First-principles data

Within r²SCAN+rVV10, adsorbed NH on a fluorinated α-Al₂O₃ (0001) surface carrying 15.3 bridging F atoms per nm² (molecularly adsorbed at 0.73 per nm²) (remark: at best metastable, as a reacted form is lower in r2SCAN+rVV10) is found to have a min. nonbonded d(N···F), N in adsorbate, F in surface of 2.93 Å and a largest adsorption-induced change in N-H bond length of 0.000 Å.